Simulation summary

| Formula | Case | Method | Remark | Defect formation energy ΔHD,q (q = +1, EF = EV) [eV] | Defect formation energy ΔHD,q (q = 0, EF = EV) [eV] | Defect formation energy ΔHD,q (q = -1, EF = EV) [eV] |
|---|---|---|---|---|---|---|
| tetragonal bismuth chloride oxide | Vac_{Cl} center, in the growth that favours it most | r²SCAN+rVV10 with HSE06 band edges | further charges may be stable | -1.99 | 1.32 | 4.71 |